{"compound": "CdCs2SeSO6", "space_group": "R3m", "system": "at 3 gigapascals", "method": "DFT-r2SCAN", "(V − V_0)/V_0 [%]": -6.082}
{"compound": "Cu3ScSe3", "space_group": "R-3", "system": "at 15 gigapascals", "method": "DFT-r2SCAN", "(V − V_0)/V_0 [%]": -14.01}
{"compound": "HfPbO2S", "space_group": "P4/mmm", "system": "at 9 gigapascals", "method": "DFT (LDA)", "(V − V_0)/V_0 [%]": -5.706}
{"compound": "V3MnLi2O8", "space_group": "R3m", "system": "at 8 gigapascals", "method": "DFT-PBE", "(V − V_0)/V_0 [%]": -5.287}
{"compound": "Au2Th", "space_group": "P6/mmm", "system": "at 4.5 gigapascals", "method": "DFT-r2SCAN", "(V − V_0)/V_0 [%]": -3.663}
{"compound": "PdWS3Se", "space_group": "P3m1", "system": "at 1.5 GPa", "method": "rev-vdW-DF2", "(V − V_0)/V_0 [%]": -3.168}
{"compound": "Sn2SeTe", "space_group": "R-3m", "system": "at 6 GPa", "method": "DFT-PBEsol", "(V − V_0)/V_0 [%]": -9.122}
{"compound": "gallium arsenide", "space_group": "P6_3/mmc", "system": "at 12 gigapascals", "method": "DFT-PBEsol", "(V − V_0)/V_0 [%]": -11.00}
{"compound": "VTaO5", "space_group": "I4mm", "system": "at 4 gigapascals", "method": "DFT-PBEsol", "(V − V_0)/V_0 [%]": -2.725}
{"compound": "Sc2Y2AlN5", "space_group": "R3m", "system": "at 10 GPa", "method": "DFT-PBEsol", "(V − V_0)/V_0 [%]": -4.543}
{"compound": "HAsTe3", "space_group": "R-3", "system": "at 1 gigapascals", "method": "PBE+D3(BJ)", "(V − V_0)/V_0 [%]": -1.700}
{"compound": "AlScLa2O6", "space_group": "P4/mmm", "system": "at 3 gigapascals", "method": "DFT-PBE", "(V − V_0)/V_0 [%]": -1.678}
{"compound": "GaIn3TeSe3", "space_group": "P3m1", "system": "at 1 gigapascals", "method": "PBE+D3(BJ)", "(V − V_0)/V_0 [%]": -3.391}
{"compound": "NbCrCSi", "space_group": "R3m", "system": "at 1.5 gigapascals", "method": "DFT-PBEsol", "(V − V_0)/V_0 [%]": -0.741}
{"compound": "GaInBi2O6", "space_group": "P-6m2", "system": "at 6 gigapascals", "method": "DFT-PBEsol", "(V − V_0)/V_0 [%]": -3.671}
{"compound": "AgInSi2O6", "space_group": "I-42m", "system": "at 8 gigapascals", "method": "DFT-PBE", "(V − V_0)/V_0 [%]": -3.356}
{"compound": "BiKO2", "space_group": "R-3m", "system": "at 10 gigapascals", "method": "DFT-PBE", "(V − V_0)/V_0 [%]": -10.79}
{"compound": "SiIn", "space_group": "I-4m2", "system": "at 1 gigapascals", "method": "DFT-PBEsol", "(V − V_0)/V_0 [%]": -1.409}
{"compound": "MgScSe2I", "space_group": "I-4m2", "system": "at 1.5 GPa", "method": "DFT-r2SCAN", "(V − V_0)/V_0 [%]": -3.288}
{"compound": "NbBiBa2O6", "space_group": "P4/mmm", "system": "at 1.5 gigapascals", "method": "DFT-PBE", "(V − V_0)/V_0 [%]": -1.266}
{"compound": "ε-zirconium dihydride", "space_group": "I4/mmm", "system": "at 4 gigapascals", "method": "DFT-PBEsol", "(V − V_0)/V_0 [%]": -2.712}
{"compound": "Zn2CaSb2", "space_group": "P-3m1", "system": "at 0.5 gigapascals", "method": "DFT-r2SCAN", "(V − V_0)/V_0 [%]": -0.971}
{"compound": "GaTiLa2O6", "space_group": "P4/mmm", "system": "at 15 gigapascals", "method": "DFT-PBEsol", "(V − V_0)/V_0 [%]": -6.427}
{"compound": "Ta2LiKO6", "space_group": "R32", "system": "at 4.5 gigapascals", "method": "DFT-PBEsol", "(V − V_0)/V_0 [%]": -3.105}
{"compound": "zirconium carbosulfide MAX phase", "system": "at 7.5 gigapascals", "method": "DFT-PBEsol", "(V − V_0)/V_0 [%]": -3.750}
{"compound": "Te2SeO9", "space_group": "P-3m1", "system": "at 8 gigapascals", "method": "DFT-PBE", "(V − V_0)/V_0 [%]": -6.021}
{"compound": "tetragonal barium titanate", "space_group": "P4mm", "system": "at 4 gigapascals", "method": "DFT-PBEsol", "(V − V_0)/V_0 [%]": -2.692}
{"compound": "AlGaNSb", "space_group": "R3m", "system": "at 8 gigapascals", "method": "PBE+D3(BJ)", "(V − V_0)/V_0 [%]": -9.081}
{"compound": "Pb2TiSnO6", "space_group": "P4/mmm", "system": "at 5 GPa", "method": "DFT-PBE", "(V − V_0)/V_0 [%]": -2.917}
{"compound": "SrInVO4", "space_group": "I4mm", "system": "at 7.5 GPa", "method": "DFT-r2SCAN", "remark": "doubtful: the cells may be in different spin or electronic states, so their differences needn't come from the stated change", "(V − V_0)/V_0 [%]": -7.380}
{"compound": "InLaSb", "space_group": "I4_1md", "system": "at 0.5 gigapascals", "method": "DFT-PBE", "(V − V_0)/V_0 [%]": -1.097}
{"compound": "Hg2CaSb2", "space_group": "I4/mmm", "system": "at 8 gigapascals", "method": "DFT-PBEsol", "remark": "doubtful", "(V − V_0)/V_0 [%]": -13.58}